Q: What does r2SCAN give for a film with its surfaces parallel to the (010) planes of MgIn3Sn2 intermetallic (about 14 Å thick, orientation given in the ordered crystal's axes, with gallium in place of the outermost tin) (remark: doubtful)?
A: The mean density of states in a window of roughly ±0.2 eV centred on EF is 0.406 states/eV per atom.